First-principles data

Formula; Symmetry; Method; Result
rhombohedral AgPdAl₂O₄ (silver palladium aluminum oxide); R3̄m, #166; r²SCAN; "ρλ product 48.2 10⁻¹⁶ Ω m²; resistivity–mean free path product along the most favorable axis 32.2 10⁻¹⁶ Ω m²; transport spin polarization (negative if minority spins dominate) 0.00 %"
orthorhombic Li₃GaGe₂ (lithium gallium germanide); Cmcm, #63; r²SCAN; "ρλ product 15.9 10⁻¹⁶ Ω m²; resistivity–mean free path product along the most favorable axis 7.8 10⁻¹⁶ Ω m²; product of bulk resistivity and mean free path along the least favourable axis 35.1 10⁻¹⁶ Ω m²; transport spin polarization (negative if minority spins dominate) 0.00 %"